DFT results

* low-density non-crystalline InGaZnO4 (mass density 5.24 g/cm³), In atom (with a share of the trapped electrons; neighbours O at 2.10, 2.13 and 2.25 Å; nearest metal In at 3.03 Å; 3.24 Å from the defect) at an O vacancy holding one H (charge -1; as H on metal; the missing O was bonded to 2 Ga and 2 Zn; nearest metals Ga at 1.8 Å, Zn at 2.5 Å, Ga at 2.9 Å, In at 3.3 Å and Zn at 3.5 Å): LAK ΔSCF on r2SCAN geometries (remark: not checked against measurements; a learned potential made the glass; it may ionize in a larger cell; metals trap two of the electrons, and in HSE06 such forms are almost never as stable as charge +1; includes a lasting rearrangement of the glass; without the cell's charged background, about 0.2 eV higher per unit of positive charge) In 3d XPS binding energy shift vs. the mean over In atoms in the defect-free film -1.04 eV